DFT results

1. Zr3Ti3AgIn (R3): PBEsol isotropic aggregate VP 5.190 km/s, S-wave velocity of the polycrystalline material 2.816 km/s, θD from the mean sound velocity 351.0 K
2. YTiAl4 (F-43m): MACE-MPA-0 (machine-learned potential) isotropic aggregate VP 7.241 km/s, S-wave velocity of the polycrystalline material 4.310 km/s, θD from the mean sound velocity 541.5 K
3. Cd2MgZnS2Se2 (Pm): PBEsol isotropic aggregate VP 4.240 km/s, S-wave velocity of the polycrystalline material 2.002 km/s, θD from the mean sound velocity 231.3 K
4. ScNbRuFe (F-43m): MACE-MPA-0 (machine-learned potential) isotropic aggregate VP 6.120 km/s, S-wave velocity of the polycrystalline material 3.205 km/s, θD from the mean sound velocity 426.6 K
5. Ba3PtN (Pm-3m): PET-OMAD-S (machine-learned potential) isotropic aggregate VP 2.916 km/s, S-wave velocity of the polycrystalline material 1.512 km/s, θD from the mean sound velocity 161.9 K
6. Sr4Au4InAg3 (P1): r2SCAN isotropic aggregate VP 3.040 km/s, S-wave velocity of the polycrystalline material 1.465 km/s, θD from the mean sound velocity 166.7 K
7. Hf2Ti4C3N (C2): PBEsol isotropic aggregate VP 6.963 km/s, S-wave velocity of the polycrystalline material 4.235 km/s, θD from the mean sound velocity 597.2 K
8. RuCoAl (Cmcm): HSE06 isotropic aggregate VP 6.290 km/s, S-wave velocity of the polycrystalline material 3.535 km/s, θD from the mean sound velocity 495.1 K
9. HfFeIrIn (F-43m): HSE06 isotropic aggregate VP 5.064 km/s, S-wave velocity of the polycrystalline material 2.941 km/s, θD from the mean sound velocity 385.8 K
10. LiTl (Pm-3m): PET-OMAD-S (machine-learned potential) isotropic aggregate VP 2.465 km/s, S-wave velocity of the polycrystalline material 1.361 km/s, θD from the mean sound velocity 166.6 K
11. Ti3MoCo2 (Fmm2): PBEsol isotropic aggregate VP 5.781 km/s, S-wave velocity of the polycrystalline material 2.319 km/s, θD from the mean sound velocity 325.4 K
12. Al5PAs2Sb2 (Imm2): PBEsol isotropic aggregate VP 5.480 km/s, S-wave velocity of the polycrystalline material 3.061 km/s, θD from the mean sound velocity 348.3 K
13. BaSr5Se2Te4 (C2/m): PBEsol isotropic aggregate VP 3.706 km/s, S-wave velocity of the polycrystalline material 2.148 km/s, θD from the mean sound velocity 217.4 K
14. IrAu3 (Pm-3m): SevenNet-0 (machine-learned potential) isotropic aggregate VP 3.208 km/s, S-wave velocity of the polycrystalline material 1.125 km/s, θD from the mean sound velocity 147.9 K
15. GaB2P3 (Imm2): PBEsol isotropic aggregate VP 8.630 km/s, S-wave velocity of the polycrystalline material 5.340 km/s, θD from the mean sound velocity 728.0 K
16. half-Heusler NbIrGe: PET-OMat-S (machine-learned potential) isotropic aggregate VP 5.125 km/s, S-wave velocity of the polycrystalline material 2.564 km/s, θD from the mean sound velocity 325.0 K
17. LaCo2Ga (R-3m): PBEsol isotropic aggregate VP 4.427 km/s, S-wave velocity of the polycrystalline material 2.336 km/s, θD from the mean sound velocity 297.9 K
18. ZrNi4Au (F-43m): PET-OMat-S (machine-learned potential) isotropic aggregate VP 5.239 km/s, S-wave velocity of the polycrystalline material 2.834 km/s, θD from the mean sound velocity 397.9 K
19. Sr3Ca3Ag4Zn2 (C2/m): PBEsol isotropic aggregate VP 3.381 km/s, S-wave velocity of the polycrystalline material 1.811 km/s, θD from the mean sound velocity 203.0 K
20. Sc6SnSiO2 (Fm-3m): PBEsol isotropic aggregate VP 6.167 km/s, S-wave velocity of the polycrystalline material 3.115 km/s, θD from the mean sound velocity 410.4 K
21. CuGaTeS (Cc): HSE12s isotropic aggregate VP 4.425 km/s, S-wave velocity of the polycrystalline material 2.433 km/s, θD from the mean sound velocity 283.7 K
22. Mg3Rh2Ni (Cmmm): PBEsol isotropic aggregate VP 5.505 km/s, S-wave velocity of the polycrystalline material 3.036 km/s, θD from the mean sound velocity 414.8 K
23. TiMnPt2 (I4/mmm): PBEsol isotropic aggregate VP 4.915 km/s, S-wave velocity of the polycrystalline material 2.671 km/s, θD from the mean sound velocity 365.0 K
24. Li2MgGeSe2S2 (C2): PBEsol isotropic aggregate VP 4.270 km/s, S-wave velocity of the polycrystalline material 2.157 km/s, θD from the mean sound velocity 255.9 K
25. Ti3Co2IrAl6 (Cmmm): HSE06 isotropic aggregate VP 6.877 km/s, S-wave velocity of the polycrystalline material 4.072 km/s, θD from the mean sound velocity 557.2 K
26. In3GaN4 (P-43m): r2SCAN isotropic aggregate VP 5.964 km/s, S-wave velocity of the polycrystalline material 3.130 km/s, θD from the mean sound velocity 427.3 K
27. double perovskite CaHe2ZrF6: PET-MAD-S 1.6 (machine-learned potential) isotropic aggregate VP 5.266 km/s, S-wave velocity of the polycrystalline material 2.432 km/s, θD from the mean sound velocity 324.6 K
28. Ti2CrMn2Fe (C2/m): PBEsol isotropic aggregate VP 6.652 km/s, S-wave velocity of the polycrystalline material 3.282 km/s, θD from the mean sound velocity 474.3 K
29. Ga6N2Sb3As (P1): PBEsol isotropic aggregate VP 4.567 km/s, S-wave velocity of the polycrystalline material 2.553 km/s, θD from the mean sound velocity 308.4 K
30. Pb2SiGe5 (Cm): PBEsol isotropic aggregate VP 3.751 km/s, S-wave velocity of the polycrystalline material 2.064 km/s, θD from the mean sound velocity 229.8 K
31. Hf3Ni2IrCu3Al3 (Imm2): PBEsol isotropic aggregate VP 4.622 km/s, S-wave velocity of the polycrystalline material 2.060 km/s, θD from the mean sound velocity 284.6 K
32. Ta2CrMn2V (C2/m): PBEsol isotropic aggregate VP 5.505 km/s, S-wave velocity of the polycrystalline material 2.681 km/s, θD from the mean sound velocity 377.8 K